Computed values

| crystal | space group | functional | reflectivity at 450 nm [%] | reflectivity at 550 nm [%] | reflectivity at 633 nm [%] | reflectivity at 650 nm [%] |
|---|---|---|---|---|---|---|
| Ni3Ga | Pm-3m | r2SCAN meta-GGA | 60 | 69 | 67 | 68 |
| Sc-Zr compound ScZr3 | Pmmn, orthorhombic | r2SCAN meta-GGA | 60 | 61 | 60 | 60 |
| Mg3InGa12 | P4/mmm | r2SCAN meta-GGA | 90 | 90 | 90 | 90 |
| YCo2SnC (yttrium cobalt tin carbide) | Cmcm, orthorhombic | r2SCAN meta-GGA | 45 | 49 | 50 | 52 |
| Pd4Ge (palladium germanide) | Cmmm, orthorhombic | r2SCAN meta-GGA | 52 | 54 | 56 | 56 |
| Sc-Pd-Cu compound Sc5PdCu4 | P4/mmm, tetragonal | r2SCAN meta-GGA | 27 | 39 | 50 | 52 |
| Ca-Ir-Pd-Al compound Ca2IrPdAl4 | Amm2, orthorhombic | r2SCAN meta-GGA | 41 | 48 | 61 | 63 |
| AuGe3Te4 | Amm2, orthorhombic | r2SCAN+rVV10 | 75 | 73 | 72 | 72 |
| Tl | Im-3m | r2SCAN meta-GGA | 78 | 73 | 73 | 73 |
| HgH (mercury hydride) | Fddd, orthorhombic | r2SCAN+rVV10 | 47 | 47 | 46 | 46 |
| Hf2Mo | I4/mmm | r2SCAN meta-GGA | 47 | 43 | 47 | 48 |
| MgZrPd2Cu2Al2 | P-4m2 | r2SCAN meta-GGA | 43 | 48 | 55 | 55 |